formula, symmetry, case, functional, result
GaNb2, P-62m, -, DFT-PBEsol, density of states within about 0.2 eV of the Fermi level 0.647 states/eV per atom
Co2Si, Fm-3m, -, DFT-r2SCAN, density of states within about 0.2 eV of the Fermi level 1.254 states/eV per atom; mean Fermi velocity 3.116 10⁵ m/s; spin polarisation near the Fermi level -57.96 %; largest spin moment on one atom 0.480 μB
TiScP2, R-3m, under 20 GPa pressure, AM05, density of states within about 0.2 eV of the Fermi level 0.443 states/eV per atom; mean Fermi velocity 4.931 10⁵ m/s
Co6MoTa, P-6m2, -, AM05, density of states within about 0.2 eV of the Fermi level 0.986 states/eV per atom